- CrPtNa4Se4 (P21): PBE total magnetic moment per atom 0.00 μ_B/atom